DFT results

According to r²SCAN, Ba4AsP [P4/mmm] has a formation enthalpy of -1.07 eV/atom. According to r²SCAN, MgCu2Sn2 [C2/m] has an incompressibility of 70 GPa. At the optB88-vdW level, strontium hafnate [Cmcm] (-1.5% isotropic strain within the (001) plane) shows a computed bandgap of 3.04 eV. When unstrained SrHfO3 (cubic perovskite, Pm-3m) is measured, the band gap is 6.1 eV. At the r²SCAN level, NbVMo2 [P4/mmm] shows a 300 K lattice-scattering resistivity in the basal plane of 5.358 μΩ-cm, a phonon-limited resistivity along the c axis at 300 K of 5.426 μΩ-cm, an EPC constant λ of 0.311 and an electronic mean free path at T = 300 K of 12.68 nm. According to r2SCAN+rVV10, MgSn₃O₄ [Amm2] has an electron band mass of 0.31 mₑ. At the HSE06 level, MgCdZn4Se2Te4 [C222] shows a computed bandgap of 2.03 eV. At the MACE-MPA-0 (machine-learned potential) level, HfTi₂C₃ [P3m1] (remark: doubtful) shows an incompressibility of 227 GPa. At the PET-OMAD-S (machine-learned potential) level, Ca₆PtAg [Amm2] (+2.25% [010] uniaxial strain, lateral dimensions fixed) (remark: without LO-TO splitting) shows a highest optical phonon frequency at Γ of 193 cm⁻¹. According to r²SCAN, ordered In₀.₅Ga₀.₅P₀.₂₅Sb₀.₂₅As₀.₅ [Pm] (keeping the In₂Al₂PSbAs₂ lattice) (remark: without LO-TO splitting) has a highest optical phonon frequency at Γ of 315 cm⁻¹. According to ωB97X, GeSi3 [P3m1] (+1.2% biaxial strain in the (0001) plane) has a computed bandgap of 5.19 eV. According to r²SCAN, HfAuCu₄ [F4̄3m] (+1% isotropic strain within the (001) plane) has a theoretical density of 12.65 g/cm^3, a mean nearest-neighbour distance of 2.568 Å, a minimum first-shell coordination distance d_min of Au of 2.837 Å, a maximum first-shell bond length around gold of 2.994 Å and a strain perpendicular to the (001) plane of -0.899 %. According to HISS, ScRhNiZn [F-43m] has a cell volume per atom of 14.1 Å^3/atom. According to HSE06, Sr2BiSb2 [Immm] (on the lattice of Ba2BiSb2) (remark: without LO-TO splitting) has a highest optical phonon frequency at Γ of 122 cm⁻¹. According to HSE06, Pb₃MoO₆ [R3̄] has a cell volume per atom of 16.5 Å^3/atom. According to BEEF-vdW, GaB₂N₂As [P3m1] (keeping the GaB₂N₂P lattice) has a DOS within ~0.4 eV of E_F of 0.141 states/eV per atom. At the PBEsol level, V₄Au₃ [P6/mmm] shows an elastic constant C33 of 298.9 GPa, an elastic constant C44 of 83.65 GPa, a maximum phonon frequency at Γ (simulation cell) of 287.3 cm⁻¹, a ν_H of 0.340, a polycrystalline longitudinal sound velocity of 4.727 km/s and an isotropic aggregate V_S of 2.327 km/s. According to HSE06+BSE, yttrium scandate [Imma] has an index of refraction at 589 nm (excitons included) of 2.157. According to HISS, VNb₂ [I4/mmm] (keeping the VMo₂ lattice) has a DOS within ~0.2 eV of E_F of 1.081 states/eV per atom and a mean Fermi velocity ⟨v_F⟩ of 5.183 10⁵ m/s. At the LDA level, GaAlNSb [Cc] shows an electron band mass of 0.09 mₑ. At the revTPSS level, Co₃Ni [Pm3̄m] (at 4.5 GPa) shows a cell volume per atom of 10.2 Å^3/atom. According to r²SCAN, TaAgZnIn [P4mm] has a DOS within ~0.2 eV of E_F of 0.286 states/eV per atom and a mean Fermi velocity ⟨v_F⟩ of 6.091 10⁵ m/s. According to PBEsol, molybdenum dinitride [P6̄m2] (remark: without LO-TO splitting) has a highest optical phonon frequency at Γ of 1095 cm⁻¹. According to LDA, Sr₃PdAs₄ [Immm] has a DOS within ~0.2 eV of E_F of 0.327 states/eV per atom. According to HSE06, indium niobate [Pnc2] (+2.4% isotropic strain within the (001) plane) has a computed bandgap of 4.59 eV.